When CO/Rh(111) with 6.0 CO nm⁻² preadsorbed (1.01 nm² cell) is calculated with optB88-vdW//rev-vdW-DF2 (remark: the same calculation in rev-vdW-DF2 missed its lab check on clean surfaces), the adsorption energy E$_{ads}$ (negative = bound) is -1.87 eV and the shift in adsorption energy vs. the clean surface (positive if weaker) is 0.13 eV. We ran PBEsol on rock-salt MgO with 4 Ca for Mg in 16 formula units (one quasi-random cell, stress-free, space group P1, pseudocubic axes a ≤ b ≤ c) (remark: not checked against measurements; includes local shifts around the defects) and found that its average polar displacement of Mg along a is 0.000 Å, its b component of the average Mg polar displacement is 0.001 Å, its c component of the average Mg polar displacement is 0.001 Å and its ionic dipole moment per unit volume from formal charges is 0.1 μC/cm². When the reaction tmeda* → CH3N(CH3)CH2CHN(CH3)CH3* + H* on Co(0001) (tmeda: tetramethylethylenediamine) is calculated with rev-vdW-DF2 (remark: this method missed its lab check), the energy barrier for the surface reaction from the adsorbed initial state is 0.63 eV and the apparent activation energy relative to the gas-phase reactant is -0.82 eV. We ran PBEsol ΔSCF on r²SCAN+rVV10 geometries on a C atom (in C2H5Zn; bonded to 2 H, C and Zn) of the adsorbed product of the step ZnEt2 → ZnEt* + Et* on bare Mo(110) (coverage 0.89 per nm²) (remark: not checked against measurements; the product may have lower forms; a charge-transfer final state, so the main line may lie higher) and found that its core-level C 1s binding-energy shift (relative to C bonded to 2 H, C and Zn in gaseous ZnEt2, after adding the adsorbate-free surface's work function) is -1.57 eV.